Calculated properties

WTiSiGe3 [Cm]; r2SCAN; resistivity at 300 K 15 μΩ cm
ZrW2MoSi8 [Pmmm]; r2SCAN; resistivity at 300 K 18 μΩ cm